{"compound": "InAs₀.₅₁₁P₀.₄₈₉", "space_group": "#216", "system": "random-alloy phase", "method": "r2SCAN+rVV10", "ΔEf [eV per atom]": -0.35}
{"compound": "Cu₂TeBr₈", "space_group": "#12", "method": "HSE06 hybrid DFT", "calculated Eg (1L) [eV]": 1.05}